compound; case; theory; remark; result
V_O + F near the interface of a-SiO₂ on a-InGaZnO₄; 0.1 Å into the amorphous SiO2 from interface 2; HSE06 hybrid DFT; one site in one model; "net spin moment (charge state 0) 1 μB; length of the F atom's shortest bond, to Si (charge state 0) 1.633 Å; intrinsic atomic orbital (IAO) charge of the F atom (charge state 0) -0.53 e; largest Hirshfeld spin of one atom, on In (charge state 0) 0.34 μB"
H interstitial near the amorphous Al₂O₃/bixbyite In₂O₃(001) interface; 0.6 Å into the amorphous Al2O3 from interface 2, bonded to 1 O at charge +1, bonded to 2 Al at charge -1; HSE06 hybrid DFT; "one site in one model; its depth differs with its charge"; "net spin moment (charge state -1) 0.00 μB; length of the H atom's shortest bond, to Al (charge state -1) 1.741 Å; intrinsic atomic orbital (IAO) charge of the H atom (charge state -1) -0.24 e"
V_O + H near the interface of a-Al₂O₃ on a-SiO₂; 5.2 Å into the amorphous Al2O3 from interface 1; HSE06 hybrid DFT; one site in one model; "net spin moment (charge state -1) 0.00 μB; length of the H atom's shortest bond, to Al (charge state -1) 1.773 Å; intrinsic atomic orbital (IAO) charge of the H atom (charge state -1) -0.27 e"
N on O's site near the interface of SiO2 on Si(001); 0.3 Å into the Si from interface 2, at a site bonded to 2 Si; HSE06 hybrid DFT; "one site in one model; its depth differs with its charge"; "net spin moment (charge state +1) 0.00 μB; length of the N atom's shortest bond, to Si (charge state +1) 1.688 Å; intrinsic atomic orbital (IAO) charge of the N atom (charge state +1) -1.01 e"